DFT (r2SCAN) gives Pd6Sn2Te (P-62m, no. 189) a length of lattice vector a of 7.454 Å and a unit-cell parameter c of 3.244 Å. DFT-PBEsol gives Zr5Fe4Rh (P4/mmm) a mean atomic volume of 16 A^3/atom. DFT (LDA) gives a Pb(Cu) center in Cu3AsS4 (P-43m, no. 215) (sublattice concentration 1/12) (remark: doubtful: it includes the strain energy of another functional's geometry) a ΔE_sub of 1.2 eV. MS-B86bl gives a neutral Rh(Zn) center in RhPt2Zn4 (I4/mmm, no. 139) (28-atom cell, μi = μi(pure element)) (remark: doubtful: it includes the strain energy of another functional's geometry) an E_f of 1.6 eV. SG4 gives W2Mo2S2Te5Se (Cm, no. 8) (remark: doubtful: it includes the strain energy of another functional's geometry) an E_form of -0.4 eV per atom. hybrid DFT (HSE06) predicts that the MgPb2S3(010) surface (Immm, no. 71) (11.5 Å slab) has an electron affinity (EA) of 3.0 eV. PET-OMat-S (machine-learned potential) gives Ba4CaZn (P4/mmm, no. 123) a lowest Γ-point phonon frequency excluding acoustic modes (imaginary reported as negative) of 24.46 1/cm. DFT-PBEsol predicts that Ba2Cu4Zn5 (C2/m, no. 12) (remark: without LO-TO splitting) has a highest optical phonon frequency at Γ of 250 1/cm. hybrid DFT (HSE06) gives a (010)-oriented slab of LiFePb2O6 (~8 Å thick, indexed on the ordered crystal's axes, outermost Pb replaced by Zr) (remark: doubtful: the run may have ended in a false, metastable or unconverged electronic or spin state) a magnetic moment of 0.3 μB per atom. BEEF-vdW predicts that the La2Fe2Al2C(010) surface (C2/m, no. 12) (6.3 Å slab) has a WF of 3.8 eV. HISS gives NpO2 (Fm-3m, no. 225) a magnetic moment of 1.0 μB per atom. r²SCAN+rVV10 gives a Re(Nb) center in Nb3Al2C (P4132, no. 213) (sublattice concentration 1/12) a ΔE_sub of 1.1 eV. DFT-PBEsol predicts that V4FeCo3Pt2Ni6 (C2, no. 5) has a mean density of states in a window of roughly ±0.4 eV centred on EF of 1.106 states/eV per atom, a spin polarization P close to the Fermi level of -28.93 %, a largest on-site spin moment of 2.764 μ_B and an excess enthalpy over a mechanical mixture of I4mm V2Fe2PtNi3 and I4mm V2Co2PtNi3 of -6.387 meV atom⁻¹. PET-OMat-S (machine-learned potential) predicts that TiNiAl6 (C2/m, no. 12) has an E_form of -0.3 eV per atom. DFT-PBEsol predicts that the ZrPdSb(001) surface (Pnma, no. 62) (4.0 Å slab) has a γ_surf of 1.6 J m⁻². hybrid DFT (HSE06) gives the (110) surface of V4Mo4Cr (I4/mmm) (12.8 Å film) a mean density of states in a window of roughly ±0.2 eV centred on EF of 0.570 states/eV per atom. MACE-MPA-0 (machine-learned potential) predicts that MgAlGaHfO6 (R3, no. 146) has a Debye temperature ΘD from the average sound velocity of 542.6 K. DFT (r2SCAN) predicts that MgCoO3 (R-3) has a magnetic moment of 0.2 μB per atom. DFT-PBEsol gives the (110) surface of MgY2Ag (P4/mmm) (10.4 Å film) a calculated band gap of 0.0 eV. HSE12s gives Sn4BiTe5 (I4/m) a mean density of states in a window of roughly ±0.4 eV centred on EF of 0.381 states/eV per atom. DFT (LDA) gives the SrAl2Te4(100) surface (I422, no. 97) (16.4 Å slab) (remark: doubtful: it includes the strain energy of another functional's geometry) a γ_surf of 0.3 J m⁻². DFT (r2SCAN) gives a neutral Va(Al) center (site 2 of 4) in Al3P2As (P-4m2, no. 115) (48-atom cell, μi = μi(pure element)) (remark: doubtful: the cell, or its vacuum, may be too small for this result) an E_f of 4.7 eV. EAM (force field) predicts that Co2Cu5 (C2/m, no. 12) has a G_VRH of 54.13 GPa, a polycrystalline Young's modulus (Hill) of 142.6 GPa, a VRH Poisson's ratio of 0.317, a longitudinal sound velocity vl (polycrystalline) of 4.773 km/s, an aggregate shear-wave velocity VS of 2.469 km/s and a Debye temperature ΘD from the average sound velocity of 363.1 K. DFT-PBEsol predicts that a neutral In vacancy (site 1 of 2) in InAl2AsSb2 (P1) (24-atom cell) has a calculated E_gap (HOMO-LUMO) of 0.000 eV. SOGGA11 gives Rh substituting for Co (6-fold site) in Sc3Co2In4 (P-6) (1 in 6) a mean density of states in a window of roughly ±0.4 eV centred on EF of 0.600 states/eV per atom, a spin polarization P close to the Fermi level of -8.93 %, a cell spin magnetic moment of 0.762 μ_B and a largest on-site spin moment of 0.583 μ_B. DFT-PBEsol gives Y2Ge3 (Immm, no. 71) an E_form of -0.8 eV per atom. hybrid DFT (HSE06) predicts that a neutral S(i) center in Y8GeSe3S3 (R-3m, no. 166) (30-atom cell, μi = μi(pure element)) (remark: doubtful: it includes the strain energy of another functional's geometry) has an E_f of -4.4 eV. DFT-PBEsol predicts that the Ir3Co(11-20) surface (P-6m2, no. 187) (8.1 Å slab) has a γ_surf of 3.3 J m⁻². MACE-MPA-0+D3(BJ) (machine-learned potential) predicts that CdZn4S3Te2 (Imm2) has a lowest Γ-point phonon frequency excluding acoustic modes (imaginary reported as negative) of 27.36 1/cm. r²SCAN+rVV10 gives ZrTaSeTe3 (P3m1, no. 156) a mean density of states in a window of roughly ±0.4 eV centred on EF of 0.407 states/eV per atom. hybrid DFT (HSE06) gives Cs2Ti2TeSe3 (P1, no. 1) an aggregate shear-wave velocity VS of 1.218 km/s and a Debye temperature ΘD from the average sound velocity of 119.9 K. hybrid DFT (HSE06) gives the (100) surface of Cd4ZnSeTe4 (I-4m2) (9.0 Å film) an ionization potential (IP) of 5.8 eV.